DFT results

Calculations on tetragonal CsPbBr₂Cl in P4/mmm, #123 with r2SCAN+D3(BJ) (remark: doubtful: it includes the strain energy of another functional's geometry) yield an energy of formation of -1.69 eV/atom.
Calculations on wurtzite ZnO with DFT-PBE yield an energy of formation of -1.44 eV/atom. In experiments on ZnO (P63mc), the formation enthalpy is -1.8 eV/atom (298 K).
Calculations on a 2D sheet of rhombohedral GeIn₂Te₄ in R3m, #160 (number of layers: 1) with DFT (LDA) yield an energy of formation of -0.19 eV/atom.
Calculations on monoclinic Nb₄TaVC₂N₄ in Cm, #8 with AM05 (remark: doubtful: it includes the strain energy of another functional's geometry) yield an energy of formation of -0.90 eV/atom.